Calculated properties

According to r²SCAN, MnIr2 (Cm) (remark: 45% if the elements aren't told apart) has a share of the equilibrium shape on its main form of face of 19 %.